Computed values

| crystal | space group | system | functional | adsorption energy of whole N2 in RPBE [eV] |
|---|---|---|---|---|
| Sn2Sc | P6_222, #180 | (10-10) facet | RPBE | -0.32 |
| C40 TiSi2 | - | (10-11) facet | RPBE | -0.12 |
| FeMoP | P4/nmm, #129 | (111) facet | RPBE | -0.43 |
| Sc2Co3Ga | P-3m1 | (10-12) surface | RPBE | -1.06 |